{"compound": "AlGaLuGdO6", "space_group": "P-1", "method": "DFT-HSE06", "formation enthalpy [eV per atom]": -3.09}
{"compound": "BaSiC3", "space_group": "P6/mmm", "method": "DFT-r2SCAN", "shear modulus [GPa]": 55, "E-modulus [GPa]": 141}
{"compound": "Ga2S3", "space_group": "I41md", "method": "DFT-HSE06", "calculated direct band gap [eV]": 3.69, "observed": "Ga2S3 (Cc): band gap 3.2 eV"}
{"compound": "IrMn15O48Cl16", "space_group": "Pm", "method": "HSE06+D3", "maximum local magnetic moment [μB]": 0.45, "magnetization [T]": 0.02}
{"compound": "Co27Mn26Lu", "space_group": "R3m", "method": "DFT-r2SCAN", "net spin moment [μB per atom]": 2.10}
{"compound": "Bi4RhNi", "space_group": "P2/m", "system": "(001)-oriented surface, spin polarization neglected", "method": "r²SCAN+rVV10", "specific surface energy [J m⁻²]": 0.96}
{"compound": "CdRbAs", "space_group": "P4/nmm", "method": "a fit to the RPA's screening (on r²SCAN's bands)", "inverse screening length μ [Å⁻¹]": 1.14}
{"compound": "Ir2CuO6", "space_group": "Cmmm", "method": "DFT-r2SCAN", "V/N [A^3/atom]": 10.4}